| Compound | Space group | Case | Functional | Plasma energy of the free electrons [eV] |
|---|---|---|---|---|
| Sn$_{5}$SbTe$_{4}$ | I4/m, #87 | wavelength: 633, thickness: 10 | r²SCAN+rVV10, from the optical spectrum | 3.94 |
| La$_{3}$P$_{2}$Te | P-3m1, #164 | - | r²SCAN, from the optical spectrum | 2.94 |